4H-silicon carbide (space group P63mc), defect pair of an arsenic-on-silicon substitution and a chlorine-on-carbon substitution, energetically preferred configuration in each charge state / DFT-HSE06 (remark: not checked against measurements) / ΔEf (q = +2, EF = E_VBM) at a hydrostatic volume change ΔV/V0 = -1.5% 324 meV / ΔEf (q = +2, EF = E_VBM) at a hydrostatic volume change ΔV/V0 = +1.5% -319 meV / formation energy at -2% (001) biaxial strain relative to the unstrained crystal, charge state +2, Fermi level at the valence band maximum 953 meV / formation energy at +2% (001) biaxial strain relative to the unstrained crystal, charge state +2, Fermi level at the valence band maximum -630 meV / formation energy at -1% strain under [100] uniaxial stress relative to the unstrained crystal, charge state +2, energetically most favourable orientation, Fermi level at the valence band maximum 272 meV / formation energy at +1% strain under [100] uniaxial stress relative to the unstrained crystal, charge state +2, energetically most favourable orientation, Fermi level at the valence band maximum -101 meV
CH3C(CH2)CH3(ads) → CH3C(CH)CH3(ads) + H(ads) on Si-terminated Mo5Si3(110) / rev-vdW-DF2 (remark: this method missed its lab check) / barrier height from the adsorbed reactant to the transition state 0.76 eV / apparent activation barrier, referenced to the gas-phase reactant -0.60 eV
a Ga vacancy with added 2 H near the interface of amorphous Al2O3 on amorphous InGaZnO4, 2.2 Å into the amorphous InGaZnO4 from interface 1 / DFT-r2SCAN (remark: one site in one model; includes a wider rearrangement of the stack; not checked against measurements) / binding energy against dissociation into 2 free H atoms (positive = bound), with charge +3 conserved 8.49 eV / binding energy against dissociation into 2 free H atoms (positive = bound), with charge +2 conserved 8.46 eV / binding energy against dissociation into 2 free H atoms (positive = bound), with charge +1 conserved 8.80 eV / binding energy against dissociation into 2 free H atoms (positive = bound), with charge 0 conserved 8.69 eV
wurtzite zinc oxide (space group P63mc), manganese-on-zinc substitution, charge 0, spin 5/2, about C3v symmetry, nucleus: Zn with 4 O at 1.97 to 1.98 Å, 3.22 Å from the atom with the most spin, mean of 3 alike / DFT-HSE06 / ⁶⁷Zn quadrupolar coupling constant CQ 2.10 MHz / asymmetry parameter η 0.61 / integrated spin magnetization in the atom's Voronoi volume 0.003 electrons / d-projected spin magnetization within the atom's PAW sphere 0.001 electrons
CuAu-I ordered InGaAs2 (space group P-4m2), Sc on Ga's site, In and Ga in alternate (001) planes (the real alloy is mostly random), charge 0, atom: Ga with 4 As at 2.45 to 2.48 Å, 4.2 Å from the defect / HSE06 ΔSCF on r2SCAN geometries (remark: such values missed their lab check, which had only other elements; one k-point can split like atoms by about 0.3 eV) / Ga 2p binding energy shift with respect to the pristine bulk -0.02 eV
(100)-oriented Si0.5Ge0.5 with a 2×1 surface whose dimer atoms each carry one H, etch step (*Ge)(*Si)(*SiH)GeF + HF(g) + H2O(g) → (*Ge)(*Si)GeF2 + *SiH2 + H2O(g) (HF breaking the Ge-Si dimer bond, with H2O as the proton's relay), initial Ge coordination: F 1.77, Si 2.40, Si 2.46, Ge 2.44 Å, 2.46 Å bond broken, cell area 1.22 nm² / rev-vdW-DF2//r2SCAN+rVV10 (remark: not checked against measurements; one random arrangement of the alloy) / co-adsorption energy of the two reactant molecules (negative if bound) -0.94 eV / energy of reaction for infinitely separated reactants and products -0.69 eV / E(adsorbed products) − E(separated reactants) -0.95 eV / energy required to desorb the volatile reaction product 0.26 eV
the reaction MoCl5* → MoCl4* + Cl* on Mo(110) precovered with 14.3 Al per nm², 1.12 nm² cell / harmonic transition-state theory on r2SCAN+rVV10//rev-vdW-DF2 (remark: the same calculation in rev-vdW-DF2 missed its lab check on clean surfaces' barriers; may be too fast, as any rise to the separated fragments isn't counted) / log10 of the reactive sticking coefficient at 300 °C 0.0
*HCOOH → *COOH + *H on C2H5*-precovered Ru(10-15), 5.9 C2H5* nm⁻², 1.35 nm² surface supercell / harmonic transition-state theory on rev-vdW-DF2 (remark: this method missed its lab check on clean surfaces' barriers; the layer rearranges into a lower form than its reference; the layer rearranges into a higher form than its reference, and a lower one may exist; the layer has a lower arrangement that the search missed; the search may have missed a lower arrangement of the layer) / log10 of the site-normalized backward rate constant in s⁻¹ at unit coverages, 300 °C 0.5
diamond cubic silicon, defect pair of boron on a lattice site and platinum on a lattice site, total magnetization (μB): 0 for q = +1, 1 for q = 0 / HSE06 + one-dimensional multiphonon theory (remark: from an extrapolated curve; other routes probably dominate; such values missed their lab check badly, and real capture can be far faster) / direct MPE hole capture cross section at room temperature (initial charge 0) 5.4e-16 cm² / direct MPE hole capture cross section at 150 K (initial charge 0) 1.1e-16 cm² / direct MPE hole capture cross section at 450 K (initial charge 0) 1.4e-15 cm² / Cp (300 K, direct multiphonon capture, defect charge q = 0 before capture) 8.3e-09 cm³/s / activation energy of the hole capture cross section near 300 K for charge state 0 0.06 eV
initially bare TiN(100), after adding 8.4 Cl per nm², one impact of a neutral 25 eV Ar atom, normal incidence aimed 1.36 Å from Cl and 1.01 Å from N, these being 2.2 Å above and 0.3 Å below the top respectively, slab at 0 K, at F_max on the projectile / RPBE on r2SCAN geometries (remark: not checked against measurements; one trajectory, not a mean) / potential energy V (zero for the slab at rest with the projectile far away) 13.71 eV
a shorted capacitor of polar (Pca21) ZrO2 (001) between Mo(110) electrodes, 8 cation planes thick, bcc Mo strained to fit the film, abrupt single-domain model, polarization counted from cubic fluorite, with 1/2 O added and 1/2 H added for each outermost cation at its top interface, polarized toward the top interface / LDA on r2SCAN+rVV10 geometries (remark: not checked against measurements) / electric field across the film thickness (negative when opposing the polarisation) -0.4 MV/cm
3R-molybdenum disulfide (space group R3m), silver-on-molybdenum substitution / r2SCAN+rVV10 with HSE06 band edges / zero-phonon line for electron capture in charge state 0 0.85 eV / lattice relaxation energy for electron capture by the 0 charge state 0.04 eV / 300 K emission peak width (FWHM) for capture of a CBM electron by the 0 charge state 0.11 eV
O_i point defect near the interface of a-HfO2 on a-Al2O3, 4.4 Å from interface 2 in a-HfO2, coordinated by 1 Hf and 2 O in the +2 charge state and by 3 Hf in the -2 charge state / DFT-HSE06 (remark: one site in one model; shallow levels aren't counted) / stable defect charge at EF − EV = 0, with EV that of a-HfO2 1 e / charge state of lowest formation energy at the conduction band minimum of amorphous HfO2 -2 e
initially bare Ir(100), after adsorbing 6.8 Br per nm², 1.18 nm² cell / r2SCAN+rVV10 / mean Bader charge of added Br bonded to 2 Ir -0.26 e / average Br–Ir bond length of added Br bonded to 2 Ir 2.526 Å
the transition state of the gas-phase protolysis Ir(acac)(CO)2 + CH3SH → Ir(CH3S)(CO)2 + Hacac, singlet path; Hacac: acetylacetone (enol), acac: acetylacetonate / ωB97X-D3(BJ) / distance between the H and O atoms of the bond being made 1.30 Å / Mayer bond order of the incipient H···O bond 0.34
N dangling bond (backed by three Ga) with added OH near the interface of Al2O3 on GaN(0001), depth 1.3 Å in the GaN, N-polar (000-1) face against Al2O3, interface 2 / DFT-HSE06 (remark: one site in one model; the site was built around H, so may be tight; a lower structure may be missing; its depth differs with its charge; not checked against measurements) / Eb (positive if bound) relative to an isolated OH radical at fixed charge 0 2.10 eV / binding energy of OH (positive for bound) referenced to the free OH radical, EF at the valence-band maximum of GaN 2.10 eV / Eb (>0 bound, free OH radical reference) at midgap EF of GaN 1.85 eV / binding energy (positive if bound) relative to a free OH radical, Fermi level at the CBM of GaN 0.24 eV